First-principles data

| Crystal | System | Theory | Remark | Result |
|---|---|---|---|---|
| a-InGaZnO (In:Ga:Zn = 3:1:1) | O atom (bonded to 2 In, 1 Ga and 1 Zn; 2.62 Å from the defect) at interstitial H (charge -1; as H on metal; nearest metals Zn at 1.7 Å, In at 1.9 Å, Zn at 2.3 Å, In at 2.7 Å and In at 3.3 Å) | r²SCAN | not checked against measurements; a learned potential made the glass; usually not the lowest form at this charge; includes a lasting rearrangement of the glass; without the cell's charged background, about 0.2 eV higher per unit of positive charge; with the core hole its sign may differ | O 1s binding energy shift without final-state effects, relative to the O average in the defect-free film 0.70 eV; initial-state contribution to the O 1s binding energy shift, referenced to the same atom with no defect present -0.11 eV |
| amorphous oxide of In and Zn in the atomic ratio 2:1 | O atom (bonded to 3 In and 1 Zn; 3.99 Å from the defect) at interstitial H (charge -1; as H on metal; nearest metals In at 1.8 Å, In at 1.9 Å, Zn at 2.9 Å, In at 3.0 Å and Zn at 3.4 Å) | r²SCAN | not checked against measurements; a learned potential made the glass; usually not the lowest form at this charge; without the cell's charged background, about 0.2 eV higher per unit of positive charge; with the core hole its sign may differ | O 1s binding energy shift without final-state effects, relative to the O average in the defect-free film 0.28 eV; initial-state contribution to the O 1s binding energy shift, referenced to the same atom with no defect present -0.02 eV |
| low-density amorphous structure of InGaZnO4 at 5.24 grams per cubic centimetre | O atom (bonded to 2 Ga and 1 Zn; 2.96 Å from the defect) at an O vacancy (charge 0; the missing O was bonded to 2 In and 2 Zn; nearest metals In at 1.8 Å, In at 2.2 Å, Zn at 2.5 Å and Zn at 2.6 Å) | r²SCAN | not checked against measurements; a learned potential made the glass; with the core hole its sign may differ | O 1s binding energy shift without final-state effects, relative to the O average in the defect-free film 0.36 eV; initial-state contribution to the O 1s binding energy shift, referenced to the same atom with no defect present 0.14 eV |
| a-InGaZnO (In:Ga:Zn = 1:3:2) | O atom (bonded to 2 Ga and 2 Zn; 3.34 Å from the defect) at an O vacancy holding one H (charge -1; as H on metal; the missing O was bonded to 3 Ga; nearest metals Ga at 1.4 Å, In at 2.1 Å, Zn at 2.4 Å, Ga at 3.3 Å and Ga at 3.4 Å) | r²SCAN | not checked against measurements; a learned potential made the glass; metals trap two of the electrons, and in HSE06 such forms are almost never as stable as charge +1; without the cell's charged background, about 0.2 eV higher per unit of positive charge; with the core hole its sign may differ | O 1s binding energy shift without final-state effects, relative to the O average in the defect-free film -0.42 eV; initial-state contribution to the O 1s binding energy shift, referenced to the same atom with no defect present -0.09 eV |
| a-InGaZnO (In:Ga:Zn = 2:1:1) | O atom (bonded to 1 In, 1 Ga and 1 Zn; 3.99 Å from the defect) at interstitial H (charge +1; as a hydroxyl; nearest metals Zn at 2.6 Å, In at 2.6 Å, In at 2.6 Å, Zn at 3.0 Å and Ga at 3.0 Å) | r²SCAN | not checked against measurements; a learned potential made the glass; without the cell's charged background, about 0.2 eV higher per unit of positive charge; with the core hole its sign may differ | O 1s binding energy shift without final-state effects, relative to the O average in the defect-free film -0.27 eV; initial-state contribution to the O 1s binding energy shift, referenced to the same atom with no defect present 0.01 eV |
| a-InGaZnO (In:Ga:Zn = 1:2:1) | interstitial H (charge -1) | r²SCAN | not checked against measurements; a learned potential made the glass; without the cell's charged background, about 0.2 eV higher per unit of positive charge; with the core hole its sign may differ; most sites include a lasting rearrangement of the glass; most sites probably have a lower form | initial-state O 1s BE shift (avg. over O within 4 Å of the defect vs. same atoms without it, avg. of 15 sites) -0.06 eV; O 1s core-level shift ΔEB in the initial-state approximation, averaged over all O within 4 Å of the defect and referenced to those atoms without the defect (lowest value among 15 sites) -0.23 eV; initial-state chemical shift of the O 1s binding energy (average for neighbouring O atoms up to 4 Å from the defect, relative to their own defect-free values, upper end of the range over 15 sites) 0.20 eV |
| amorphous In-Ga-Zn oxide (In:Ga:Zn = 1:4:1) | O atom (neighbours Ga at 1.83 Å (which has 5 O), Ga at 1.90 Å (3 O), Ga at 1.92 Å (5 O); 2.64 Å from the defect) at an O vacancy holding one H (charge -1; as H on metal; the missing O was bonded to 1 In and 2 Ga; nearest metals Ga at 1.4 Å, In at 1.9 Å, Ga at 2.1 Å, In at 3.4 Å and Ga at 3.5 Å) | r²SCAN | not checked against measurements; a learned potential made the glass; metals trap two of the electrons, and in HSE06 such forms are almost never as stable as charge +1; without the cell's charged background, about 0.2 eV higher per unit of positive charge; with the core hole its sign may differ | O 1s binding energy shift without final-state effects, relative to the O average in the defect-free film -0.47 eV; initial-state contribution to the O 1s binding energy shift, referenced to the same atom with no defect present -0.58 eV |
| amorphous In-Ga-Zn oxide (In:Ga:Zn = 5:1:3) | O atom (bonded to 3 In and 1 Zn; 3.93 Å from the defect) at an O vacancy holding two H (charge 0; as two H on metals; the missing O was bonded to 2 In and 1 Zn; nearest metals In at 2.1 Å, In at 2.1 Å, Zn at 2.2 Å, In at 3.2 Å and Zn at 3.2 Å) | r²SCAN | not checked against measurements; a learned potential made the glass; with the core hole its sign may differ | O 1s binding energy shift without final-state effects, relative to the O average in the defect-free film -0.01 eV; initial-state contribution to the O 1s binding energy shift, referenced to the same atom with no defect present -0.15 eV |
| a-InGaZnO (In:Ga:Zn = 1:3:6) | O atom (neighbours Ga at 1.86 Å (which has 4 O), Ga at 1.86 Å (4 O), Zn at 2.06 Å (4 O); 2.3 Å from the defect) at an O vacancy (charge +2; the missing O was bonded to 1 In, 1 Ga and 1 Zn; nearest metals Ga at 2.3 Å, Zn at 2.4 Å, In at 2.5 Å, Ga at 2.7 Å and Zn at 3.2 Å) | r²SCAN | not checked against measurements; a learned potential made the glass; without the cell's charged background, about 0.2 eV higher per unit of positive charge; with the core hole its sign may differ | O 1s binding energy shift without final-state effects, relative to the O average in the defect-free film 0.04 eV; initial-state contribution to the O 1s binding energy shift, referenced to the same atom with no defect present 0.71 eV |
| a-InGaZnO (In:Ga:Zn = 4:2:3) | O atom (bonded to 2 In and 2 Zn; 2.98 Å from the defect) at interstitial H (charge +1; as a hydroxyl; nearest metals Zn at 2.3 Å, In at 2.4 Å, Ga at 2.5 Å, Zn at 2.7 Å and In at 3.0 Å) | r²SCAN | not checked against measurements; a learned potential made the glass; includes a lasting rearrangement of the glass; without the cell's charged background, about 0.2 eV higher per unit of positive charge; with the core hole its sign may differ | O 1s binding energy shift without final-state effects, relative to the O average in the defect-free film -0.06 eV; initial-state contribution to the O 1s binding energy shift, referenced to the same atom with no defect present -0.24 eV |
| a-InGaZnO (In:Ga:Zn = 3:2:1) | O atom (bonded to 2 In, 1 Ga and 1 Zn; 3.71 Å from the defect) at interstitial H (charge -1; as a hydroxyl; nearest metals Zn at 2.5 Å, Ga at 2.5 Å, In at 2.7 Å, In at 2.8 Å and Ga at 3.0 Å) | r²SCAN | not checked against measurements; a learned potential made the glass; metals trap two of the electrons, and in HSE06 such forms are almost never as stable as charge +1; without the cell's charged background, about 0.2 eV higher per unit of positive charge; with the core hole its sign may differ | O 1s binding energy shift without final-state effects, relative to the O average in the defect-free film -0.45 eV; initial-state contribution to the O 1s binding energy shift, referenced to the same atom with no defect present -0.15 eV |
| amorphous Ga-Zn oxide (Ga:Zn = 1:5) | O atom (bonded to 4 Zn; 3.99 Å from the defect) at interstitial H (charge -1; as a hydroxyl; nearest metals Zn at 2.4 Å, Zn at 2.4 Å, Zn at 2.6 Å, Zn at 2.6 Å and Zn at 3.3 Å) | r²SCAN | not checked against measurements; a learned potential made the glass; it may ionize in a larger cell; metals trap two of the electrons, and in HSE06 such forms are almost never as stable as charge +1; includes a lasting rearrangement of the glass; without the cell's charged background, about 0.2 eV higher per unit of positive charge; with the core hole its sign may differ | O 1s binding energy shift without final-state effects, relative to the O average in the defect-free film -0.29 eV; initial-state contribution to the O 1s binding energy shift, referenced to the same atom with no defect present 0.03 eV |
| a-InGaZnO (In:Ga:Zn = 3:1:2) | O atom (bonded to 3 In and 1 Zn; 3.12 Å from the defect) at an O vacancy (charge +2; the missing O was bonded to 3 In and 1 Zn; nearest metals In at 2.4 Å, In at 2.4 Å, In at 2.4 Å, Zn at 2.9 Å and In at 3.2 Å) | r²SCAN | not checked against measurements; a learned potential made the glass; without the cell's charged background, about 0.2 eV higher per unit of positive charge; with the core hole its sign may differ | O 1s binding energy shift without final-state effects, relative to the O average in the defect-free film 0.04 eV; initial-state contribution to the O 1s binding energy shift, referenced to the same atom with no defect present -0.06 eV |
| a-InGaZnO (In:Ga:Zn = 1:1:2) | O atom (neighbours Ga at 1.80 Å (which has 4 O), Ga at 2.06 Å (6 O), In at 2.11 Å (5 O); 3.51 Å from the defect) at an O vacancy (charge 0; the missing O was bonded to 1 In, 1 Ga and 2 Zn; nearest metals Zn at 1.6 Å, Zn at 1.7 Å, In at 2.1 Å, Ga at 2.9 Å and Ga at 3.7 Å) | r²SCAN | not checked against measurements; a learned potential made the glass; includes a lasting rearrangement of the glass; with the core hole its sign may differ | O 1s binding energy shift without final-state effects, relative to the O average in the defect-free film -0.17 eV; initial-state contribution to the O 1s binding energy shift, referenced to the same atom with no defect present 0.25 eV |
| amorphous oxide of In and Ga in the atomic ratio 3:1 | O atom (bonded to 1 In and 2 Ga; 2.62 Å from the defect) at interstitial H (charge -1; as H on metal; nearest metals In at 1.8 Å, In at 2.0 Å, Ga at 3.3 Å, Ga at 3.4 Å and Ga at 3.5 Å) | r²SCAN | not checked against measurements; a learned potential made the glass; usually not the lowest form at this charge; includes a lasting rearrangement of the glass; without the cell's charged background, about 0.2 eV higher per unit of positive charge; with the core hole its sign may differ | O 1s binding energy shift without final-state effects, relative to the O average in the defect-free film 0.32 eV; initial-state contribution to the O 1s binding energy shift, referenced to the same atom with no defect present 0.14 eV |
| a-InGaZnO (In:Ga:Zn = 4:1:1) | O atom (bonded to 3 In and 1 Zn; 2.61 Å from the defect) at an O vacancy holding one H (charge -1; as H on metal; the missing O was bonded to 2 In, 1 Ga and 1 Zn; nearest metals Zn at 1.8 Å, In at 1.8 Å, Zn at 2.5 Å, In at 2.7 Å and In at 3.5 Å) | r²SCAN | not checked against measurements; a learned potential made the glass; it may ionize in a larger cell; metals trap two of the electrons, and in HSE06 such forms are almost never as stable as charge +1; without the cell's charged background, about 0.2 eV higher per unit of positive charge; with the core hole its sign may differ | O 1s binding energy shift without final-state effects, relative to the O average in the defect-free film -0.19 eV; initial-state contribution to the O 1s binding energy shift, referenced to the same atom with no defect present 0.21 eV |